At the HSE06+D3 level, LiCdCl3 (space group R-3m) shows a V/N of 24 A^3/atom.